DFT results

| formula | symmetry | functional | result | expt. |
|---|---|---|---|---|
| monoclinic Cu2HgSiTe3Se | Cm, no. 8 | HSE | calculated least direct gap 0.82 eV; calculated band gap with spin-orbit coupling 0.63 eV; density 6.33 g/cm³; energy above competing phases 15 meV/atom | - |
| tetragonal CaCd2ZnSe4 (calcium cadmium zinc selenide) | I-4, no. 82 | HSE | calculated least direct gap 2.32 eV | - |
| monoclinic V3O7 (vanadium oxide) | C2/c, no. 15 | r2SCAN+U | calculated least direct gap 0.86 eV | - |
| triclinic CaGeO3 | P-1, no. 2 | HSE | calculated least direct gap 5.17 eV | - |
| orthorhombic BaTa2O6 (barium tantalum oxide) | Cmcm, no. 63 | HSE | calculated least direct gap 4.70 eV; calculated band gap with spin-orbit coupling 4.60 eV | BaTa2O6 (orthorhombic): band gap = 4.1 eV; BaTa2O6 (tetragonal, P4/mbm): band gap = 3.8 eV |
| triclinic Sb2O(SO4)(TeO3) | P-1, no. 2 | HSE | calculated least direct gap 4.89 eV | - |
| orthorhombic MgZn2BeO4 (magnesium zinc beryllium oxide) | Pmn21, no. 31 | HSE | calculated least direct gap 4.11 eV | - |
| Ag2Al2Te3Se | C2 | HSEsol | calculated least direct gap 2.01 eV; calculated band gap with spin-orbit coupling 1.85 eV; density 5.38 g/cm³; energy above competing phases 11 meV/atom | - |